First-principles data

Crystal & Space group & Case & measured & Method & Remark & Result \\
\hline
Ge$_5$Si & P3m1, #156 & - & - & GW (G0W0@PBE) & doubtful: the step to a band edge, which was taken from another method's bands, may not hold here & computed bandgap 0.63 eV \\
sphalerite zinc telluride & - & (001)-plane biaxial strain: +1% & - & Stillinger-Weber (force field) & - & energy relative to the unstrained structure 1.229 meV per atom; direction-averaged in-plane stress σ$_{ip}$ (positive for tension) 0.700 GPa \\
GaBP$_2$ & P$\bar{4}$m2, #115 & - & - & GW (G0W0@PBE) & - & computed E$_g$^dir 0.999 eV \\
Mg$_5$Al$_3$ & Amm2, #38 & - & - & PBEsol & - & atomic volume 19.7 Å³ per atom \\
Zr$_2$TaWN$_2$ & P4mm, #99 & - & - & PBE & - & D(E) averaged from about 0.2 eV below to about 0.2 eV above E$_F$ 0.870 states/eV per atom \\
rock-salt CsF & Fm-3m & - & bulk modulus = 23.5 GPa (rock-salt) & PBE & - & bulk elastic modulus 21 GPa \\
MgZnO2 & Cm & - & - & rigid-ion Morse (force field) & - & atomic volume 11.8 Å³ per atom \\
ordered Sc$_{0.5}$In$_{0.5}$N & P$\bar{4}$m2, #115 & - & - & mBJ & - & orientationally averaged effective hole mass (harmonic average) 1.181 m0 \\
Ge$_2$Si & I4$_1$/amd, #141 & (001)-plane biaxial strain: +1% & - & optB86b-vdW & - & computed E$_g$^dir 0.458 eV \\
MoW2 & Immm & - & - & PBEsol & - & atomic volume 15.9 Å³ per atom \\
TiHfCAs & P4/mmm, #123 & - & - & SevenNet-0 (machine-learned potential) & without LO-TO splitting & ω$_{max}$(Γ) 415 cm^-1 \\
α-MgH2 & P42/mnm & - & - & GW (G0W0@PBE) & - & computed E$_g$^dir 6.717 eV \\